Computed values

[transition-state theory on ωB97M-V//r2SCAN+rVV10] amorphous Al2O3 with 7.2 OH per nm², reaction EtOH → OEt* + H* (by O-H scission; EtOH = ethanol), 1.11 nm² cell, gas at 10 Pa (remark: r2SCAN+rVV10 missed its lab check on sticking probabilities; one patch of a glass that a learned potential made; the slab has a lower form; with estimated vibrations): decadic logarithm of the rate coefficient in s⁻¹ for reaction out of the adsorbed state at 250 °C = 7.3
[transition-state theory on rev-vdW-DF2//r2SCAN+rVV10] methylated amorphous SiO2 (a model of SiOCH), with 2.8 Si-CH3 and 1.4 OH per nm², reaction O-H* + RuCpEt(CO)2 → O-Ru(C5H5)(CO)2* + C2H6 (RuCpEt(CO)2 = dicarbonyl(cyclopentadienyl)(ethyl)ruthenium) at a full inhibitor layer of acetic acid (bound by AcOH + OH* → C2H3O2* + H2O; 0.7 per nm²), 1.45 nm² cell, gas at 10 Pa (remark: not checked against measurements; one patch of a glass that a learned potential made; the slab may have a lower form; with estimated vibrations): decadic logarithm of the rate coefficient in s⁻¹ for reaction out of the adsorbed state at 250 °C = -8.3
[transition-state theory on ωB97M-V//r2SCAN+rVV10] a-Si3N4 surface bearing 4.3 NH2 groups and 4.3 NH groups per nm², reaction Ru(tmm)(CO)3 → RuC7H6O3(NH2)* (in which the surface's Si-N bond parts, with what it took from the surface in brackets; Ru(tmm)(CO)3 = tricarbonyl(trimethylenemethane)ruthenium), 10 Pa gas pressure, 1.16 nm² cell (remark: r2SCAN+rVV10 missed its lab check on sticking probabilities; its edge-sharing tetrahedra may be unusually reactive; one patch of a glass that a learned potential made; the slab has a lower form; with estimated vibrations): decadic logarithm of the rate coefficient in s⁻¹ for reaction out of the adsorbed state at 250 °C = -5.7
[transition-state theory on optB88-vdW//r2SCAN+rVV10] Ru (0001), bare, reaction [C4H7O]* + Hf(OtBu)4 → OtBu* + [C4H7O]Hf(OtBu)3* (Hf(OtBu)4 = tetrakis(tert-butoxo)hafnium) at a full inhibitor layer of butanal (bound by butanal → C4H7O* + ½ H2; 3.8 per nm²), less one molecule per cell,, 10 Pa gas pressure, 1.57 nm² cell (remark: not checked against measurements; with estimated vibrations): decadic logarithm of the rate coefficient in s⁻¹ for reaction out of the adsorbed state at 250 °C = -12.1
[transition-state theory on ωB97M-V//r2SCAN+rVV10] amorphous HfO2 with 6.7 OH per nm², reaction HfCl4 → HfCl3* + Cl* at a full inhibitor layer of ethanethiol (bound by EtSH + OH* → C2H5S* + H2O; 3.3 per nm²), 1.19 nm² cell, gas at 10 Pa (remark: not checked against measurements; from a constrained structure, not a true saddle; one patch of a glass that a learned potential made; the top may be a constrained point on the way into the layer; with estimated vibrations): decadic logarithm of the rate coefficient in s⁻¹ for reaction out of the adsorbed state at 250 °C = 1.6